Simulation summary

compound	symmetry	system	functional	remark	result
monoclinic nickel diphosphide	#15	-	r2SCAN meta-GGA	-	shortest Ni–P bond length 2.19 Å
vacancy-ordered double perovskite rubidium hexabromostannate(IV)	-	-	r²SCAN+SOC	-	undoped conductivity σ divided by scattering time τ at 900 K 0.00081 ×10¹⁸ per Ω m s
triclinic calcium titanium oxide (CaTi4O8)	#2	-	r²SCAN+U	without LO-TO splitting	highest-frequency Γ mode without LO–TO splitting 676 cm-1
tetradymite-type Sb2Te2Se	-	Te 3d5/2 core level	HSE06 hybrid DFT	-	core-level-to-VBM binding energy difference 569.53 eV
rhombohedral barium indium rhodium oxide (Ba3InRhO6)	#167	holes	HSE06+SOC	-	(S²σ/τ)_max at T = 300 K 15 ×10¹⁰ W/(m K² s); (S²σ/τ)_max at T = 600 K 19 ×10¹⁰ W/(m K² s); (S²σ/τ)_max at T = 900 K 19 ×10¹⁰ W/(m K² s)
D022 TiAl3	I4/mmm	-	r2SCAN meta-GGA	-	root-mean-square displacement of Ti along one axis at 0 K 0.039 Å; root-mean-square displacement of Al along one axis at 0 K 0.051 Å
hexagonal BeO (beryllium monoxide)	#176	at 600 K	r2SCAN meta-GGA	-	median group velocity v_g of the heat carriers in the most thermally resistive direction 4.8 km/s; median heat-carrier lifetime in the least thermally conductive direction 10 ps
cubic scandium zirconium nitride (ScZr3N4)	#221	-	r2SCAN meta-GGA	-	calculated electronic band gap 0.00 eV